{"compound": "MgZr2Al", "space_group": "P4/mmm", "method": "r2SCAN+SOC", "density of states within about 0.4 eV of the Fermi level [states/eV per atom]": 0.730}
{"compound": "Ca3Au2Ga7", "space_group": "C2/m", "system": "Y substituting for Ca (16-fold site), 1 in 9", "method": "DFT (PBEsol)", "density of states within about 0.4 eV of the Fermi level [states/eV per atom]": 0.355}
{"compound": "BaLa2Co", "space_group": "R3m", "system": "(11-20) surface, 4.1 Å film", "method": "HSEsol", "calculated band gap [eV]": 0.00}
{"compound": "Mg₃La₃PdAu₂(101̄0) surface", "space_group": "P6̄2m", "system": "6.7 Å film", "method": "HSE06 hybrid DFT", "remark": "doubtful: it includes the strain energy of another functional's geometry", "surface energy [J/m²]": 1.01}
{"compound": "SrAuAs", "space_group": "P6̄m2", "system": "neutral arsenic interstitial (Asᵢ), 36-atom cell, from the pure elements", "method": "SevenNet-0 (machine-learned potential)", "defect formation energy [eV]": 0.84}
{"compound": "ScHfN₂", "space_group": "R3̄m", "method": "HSE06 hybrid DFT", "density of states within about 0.2 eV of the Fermi level [states/eV per atom]": 0.191, "mean Fermi velocity [10⁵ m/s]": 10.03}
{"compound": "scandium orthovanadate", "space_group": "Cmcm", "system": "tin substituting for vanadium (Sn_V), 1 in 6", "method": "HSE06 hybrid DFT", "substitution energy [eV]": 7.20}
{"compound": "B11 TiAg", "space_group": "P4/nmm", "system": "tin substituting for silver (Sn_Ag), 1 in 16", "method": "r2SCAN meta-GGA", "substitution energy [eV]": -0.15}
{"compound": "Y₄AuCu₂Zn", "space_group": "R3̄m", "method": "DFT-LDA", "density of states within about 0.2 eV of the Fermi level [states/eV per atom]": 0.686}
{"compound": "TiAl3N4", "space_group": "I4/mmm", "system": "(100) surface, 4.1 Å film", "method": "optB88-vdW", "remark": "doubtful: it includes the strain energy of another functional's geometry", "surface energy [J/m²]": 1.54}
{"compound": "Hf₃GaC₂", "space_group": "P6₃/mmc", "system": "neutral antisite gallium on the carbon sublattice (Ga_C), 36-atom cell", "method": "HSE06 hybrid DFT", "density of states within about 0.4 eV of the Fermi level [states/eV per atom]": 0.235}
{"compound": "Sc₄BiS₂", "space_group": "P2₁/m", "system": "neutral scandium vacancy (V_Sc) (4-fold site), 28-atom cell, from the pure elements", "method": "TM", "remark": "doubtful: it includes the strain energy of another functional's geometry", "defect formation energy [eV]": 1.75}
{"compound": "alpha-TeO2", "space_group": "P41212", "system": "(100) surface, 7.3 Å film", "method": "HSE06 hybrid DFT", "surface energy [J/m²]": 0.36}
{"compound": "Hg₃ZnTe₄(100) surface", "space_group": "I4̄2m", "system": "6.4 Å film", "method": "HSE06 hybrid DFT", "remark": "doubtful: it includes the strain energy of another functional's geometry", "surface energy [J/m²]": 0.37}
{"compound": "Mg₄PbP₂As₂", "space_group": "P4/mmm", "system": "germanium substituting for arsenic (Ge_As) (4-fold site), 1 in 8", "method": "AM05", "density of states within about 0.4 eV of the Fermi level [states/eV per atom]": 0.446}
{"compound": "TlAgAlF₅", "space_group": "Imm2", "method": "HSE06 hybrid DFT", "calculated band gap [eV]": 5.18}
{"compound": "Pd2Ge", "space_group": "P31m", "system": "Au substituting for Pd (11-fold site), 1 in 18", "method": "r2SCAN meta-GGA", "density of states within about 0.4 eV of the Fermi level [states/eV per atom]": 0.192}
{"compound": "Co2Ni3Cu2Al7", "space_group": "Amm2", "method": "DFT (PBEsol)", "calculated band gap [eV]": 0.00}
{"compound": "Rh₂PdSn(100) surface", "space_group": "I4/mmm", "system": "4.1 Å film", "method": "r2SCAN meta-GGA", "mean distance to the nearest neighbour [Å]": 2.674, "distance between the film's outermost nuclei [Å]": 2.180, "shortest distance between two atoms [Å]": 2.661}
{"compound": "Si₂GeSn", "space_group": "Ama2", "system": "phosphorus substituting for germanium (P_Ge), 1 in 8", "method": "MS-B86bl", "remark": "doubtful: it includes the strain energy of another functional's geometry", "substitution energy [eV]": 0.47}
{"compound": "CdHg₂SeTe₂", "space_group": "I4̄m2", "system": "vanadium substituting for cadmium, 1 in 5", "method": "DFT (PBEsol)", "remark": "doubtful: the moment doesn't fit the electron count, so bands are partly filled on this k-mesh", "net spin moment of the cell [μB]": 2.75, "largest spin moment on one atom [μB]": 2.211}
{"compound": "Pt₅AlSi", "space_group": "P4/mmm", "method": "r2SCAN+SOC", "density of states within about 0.4 eV of the Fermi level [states/eV per atom]": 0.428}
{"compound": "Rh₁₅Ir₂Pt₁₉", "space_group": "Cm", "system": "close pair", "method": "r2SCAN-L", "remark": "doubtful: it includes the strain energy of another functional's geometry", "interaction energy of the pair (negative for attraction) [eV]": -0.083}
{"compound": "Zr₃RuRh₂", "space_group": "P4/mmm", "system": "neutral zirconium vacancy (V_Zr) (next to 8 Rh), 24-atom cell", "method": "DFT (PBEsol)", "density of states within about 0.4 eV of the Fermi level [states/eV per atom]": 0.696}